With LAK on r2SCAN geometries, we obtain for an O atom (bonded to 1 Ga and 2 Zn; 2.72 Å from the defect) at interstitial H (charge -1; as H on metal; nearest metals Ga at 1.6 Å, Zn at 2.9 Å, Ga at 3.2 Å, In at 3.2 Å and Ga at 3.3 Å) in amorphous InGaZnO4 (remark: such values missed their lab check; a learned potential made the glass; usually not the lowest form at this charge) a quadrupole coupling C_Q of ¹⁷O of 5.01 MHz.